Computed values

Calculations on HgPbO₃ [R3̄, no. 148] with r2SCAN yield a bulk modulus K of 110 GPa.